DFT-r2SCAN predicts that Ag5Al6O12 (P-62m) (remark: the magnetic order is undecided) has a net magnetic moment of 0.02 μB per atom.
DFT-r2SCAN predicts that ScAg3Hg2 (C2/m) has a net magnetic moment of 0.00 μB per atom.
DFT-r2SCAN gives ZrTa$_2$Al$_2$C$_2$ (R$\bar{3}$m) a net magnetic moment of 0.00 μB per atom.
DFT-r2SCAN predicts that Th$_2$PaP$_4$ (I$\bar{4}$2d) has a net magnetic moment of 0.12 μB per atom.
r2SCAN+rVV10 predicts that TiNb3S6 (Pm) (remark: the magnetic order is undecided) has a net magnetic moment of 0.00 μB per atom.
r2SCAN+rVV10 gives CdIn$_2$SnN$_4$ (Pc) a net magnetic moment of 0.00 μB per atom.
DFT-r2SCAN gives Cs2Na2PbSi11As10P2 (Pm) a net magnetic moment of 0.00 μB per atom.
r2SCAN+rVV10 gives Nb$_4$Sb$_3$Se$_4$S$_4$ (P$\bar{1}$) (remark: the magnetic order is undecided) a net magnetic moment of 0.19 μB per atom.
r2SCAN+rVV10 gives LiNdS$_2$ (R$\bar{3}$m) (remark: 4f moments left out) a net magnetic moment of 0.00 μB per atom.
r2SCAN+rVV10 predicts that RbBa$_2$AsO (Pnma) has a net magnetic moment of 0.00 μB per atom.
r2SCAN+U predicts that CuAlBO4 (#62) has a net magnetic moment of 0.00 μB per atom.
DFT-r2SCAN gives TmAu$_3$ (I4/mmm) (remark: 4f moments left out) a net magnetic moment of 0.00 μB per atom.